1. Cr1 Ir3 (space group Pm-3m), ε_[111] = +1%, uniaxial: optB86b-vdW density of states within about 0.2 eV of the Fermi energy 0.743 states/eV per atom, Fermi velocity averaged over the Fermi surface 5.469 10⁵ m/s, spin polarization near the Fermi level 41.75 %, maximum local spin moment 1.686 μ_B, strain energy 2.653 meV per atom, applied uniaxial stress (σ > 0 for tension) 6.276 GPa
2. B2 ruthenium monoaluminide (space group Pm-3m): DFT-PBEsol density of states within about 0.2 eV of the Fermi energy 0.779 states/eV per atom, Fermi velocity averaged over the Fermi surface 5.674 10⁵ m/s
3. CaLaRu2Sn2 (space group P4mm), +3% biaxial strain in the (001) plane: HSE12s density of states within about 0.2 eV of the Fermi energy 0.433 states/eV per atom, strain energy 25.39 meV per atom, average in-plane stress (tensile positive) 5.423 GPa
4. cobalt ditelluride (space group P-3m1): DFT-r2SCAN density of states within about 0.2 eV of the Fermi energy 0.463 states/eV per atom, ħω_p (directional average) 4.461 eV, basal-plane Drude plasma energy ħω_p 4.958 eV, Drude plasma energy ħω_p along the c axis 3.249 eV, direction-averaged ρλ 15.68 10⁻¹⁶ Ω m², in-plane ρ$_{0}$ × λ (⊥ c) 12.59 10⁻¹⁶ Ω m²
5. AlB4Sb5 (space group R3m): DFT (LDA) density of states within about 0.2 eV of the Fermi energy 0.118 states/eV per atom
6. MoIn4 (space group Im-3m): HISS density of states within about 0.2 eV of the Fermi energy 0.035 states/eV per atom, polycrystalline shear modulus in the Voigt-Reuss-Hill approximation 59.31 GPa, Hill Young's modulus E$_{H}$ 144.1 GPa, elastic tensor component C$_{11}$ 154.5 GPa, elastic tensor component C$_{12}$ 49.14 GPa, elastic tensor component C$_{44}$ 64.20 GPa
7. C1 Ge1 Sn4 (space group Cm): DFT-PBEsol density of states within about 0.2 eV of the Fermi energy 0.148 states/eV per atom, polycrystalline shear modulus in the Voigt-Reuss-Hill approximation 30.20 GPa, Hill Young's modulus E$_{H}$ 77.66 GPa, VRH Poisson's ratio 0.286, polycrystalline longitudinal sound velocity 4.062 km/s, transverse wave speed c$_{T}$ in a polycrystalline solid 2.225 km/s
8. C1 Si3 (space group P-4m2): M06-SX density of states within about 0.2 eV of the Fermi energy 0.046 states/eV per atom